DFT results

[HSE12s] CuPdLaCa in Amm2: calculated electronic band gap = 0.00 eV